When K4InBr2Cl3 (C2/m) is calculated with HSE06, the K$_4$InBr$_5$–K$_4$InCl$_5$ mixing energy (I4/m endmembers as reference) is 5.471 meV atom⁻¹. When monoclinic K$_4$InBrCl$_4$ (Cm) is calculated with SCAN+rVV10 (remark: doubtful: it includes the strain energy of another functional's geometry), the K$_4$InBr$_5$–K$_4$InCl$_5$ mixing energy (I4/m endmembers as reference) is 4.144 meV atom⁻¹. We ran HSE06 on K4InBr4Cl (I4/m) and found that its K$_4$InBr$_5$–K$_4$InCl$_5$ mixing energy (I4/m endmembers as reference) is 4.253 meV atom⁻¹.